Calculated properties

Formula; Symmetry; System; Theory; Result
monoclinic CaAuMgZnGa; C2, No. 5; -; r2SCAN+SOC; "density of states within about 0.4 eV of the Fermi energy 0.431 states/eV per atom; formation energy referenced to the I4mm phases of CaAuZn2Ga and CaAuMg2Ga -9.329 meV/atom"
tetragonal PtPd5Ag4; P4/mmm, No. 123; Li(Pd) defect (site 1 of 3), site fraction 1/20; DFT-PBEsol; density of states within about 0.4 eV of the Fermi energy 0.797 states/eV per atom
CaPtIn6; P4/mmm; -; DFT-PBEsol; density of states within about 0.4 eV of the Fermi energy 0.326 states/eV per atom
orthorhombic FeCoNi6B4; Amm2, No. 38; -; DFT-PBEsol; "density of states within about 0.4 eV of the Fermi energy 0.777 states/eV per atom; spin polarisation near the Fermi level -16.66 %; highest spin magnetic moment among all atomic sites 1.660 μ_B; formation energy referenced to the Fmm2 phases of CoNi3B2 and FeNi3B2 -2.590 meV/atom"
tetragonal ordered Hf0.5Zr0.5NbSn; I4mm, No. 107; -; N12; density of states within about 0.4 eV of the Fermi energy 0.607 states/eV per atom
trigonal ordered Sn0.6Ge0.4Se2; P-3m1, No. 164; Pb(Sn) defect (site 2 of 2), site fraction 1/9; optB88-vdW; density of states within about 0.4 eV of the Fermi energy 0.408 states/eV per atom
hexagonal Zr5Pb3S; P63/mcm, No. 193; Se(S) defect, site fraction 1/4; BEEF-vdW; density of states within about 0.4 eV of the Fermi energy 0.559 states/eV per atom
cubic MgTaRu2; Fm-3m, No. 225; -; MN12-SX; density of states within about 0.4 eV of the Fermi energy 0.528 states/eV per atom
Zr2TaMoC4; P1; Sc substituting for Ta, 1 in 4; DFT-PBEsol; density of states within about 0.4 eV of the Fermi energy 0.352 states/eV per atom
triclinic La3Ga3Al; P-1, No. 2; neutral Al(Ga) defect (next to 1 Al and 1 Ga), supercell of 28 atoms; DFT (LDA); density of states within about 0.4 eV of the Fermi energy 0.737 states/eV per atom
4Hb-TaS2; -; Na(Ta) defect (site 2 of 2), site fraction 1/12; optB88-vdW; density of states within about 0.4 eV of the Fermi energy 0.491 states/eV per atom
rhombohedral Ti3Ni4; R-3, No. 148; Li(Ti) defect, site fraction 1/12; DFT-HSE06; density of states within about 0.4 eV of the Fermi energy 0.532 states/eV per atom